Calculated properties

compound  space group  system  method  elastic modulus under equal triaxial loading (3B = 3 × bulk modulus) [GPa]
hexagonal tungsten monocarbide  P-6m2, No. 187  WC-type structure, in hydrostatic tension  DFT-r2SCAN  1211